First-principles data

Calculations on a sheet of Nb2O5 (space group P21/m) (2 layers) with DFT (PBE) yield an ionization energy of 9.28 eV. In experiments on Nb2O5 (phase not stated), the ionisation energy is 7.79 eV.
With HSE06@PBE, we obtain for a (010)-oriented surface of monoclinic Li3Al2GaO6 (space group C2/m, No. 12) (film thickness 8.5 Å) an ionization energy of 7.34 eV.
Calculations on a (010)-oriented surface of monoclinic CuGaSSe (space group Cc, No. 9) (film thickness 7.8 Å) with DFT (PBE) yield an ionization energy of 5.24 eV.
With optB88-vdW, we obtain for a (11-20)-oriented surface of trigonal Al3PAs2 (space group P3m1, No. 156) (film thickness 8.0 Å) an ionization energy of 5.74 eV.